near-interface N_O after H addition in a stack of amorphous Al2O3 on (001)-oriented bixbyite In2O3 (7.2 Å into the bixbyite In2O3 from interface 1) was studied in DFT (r2SCAN) (remark: one site in one model; the passivant doesn't stay bonded at the defect; the same calculation in HSE06 missed its lab check), where its ε(+3/0) − E_VBM of bixbyite In2O3 equals 0.43 eV.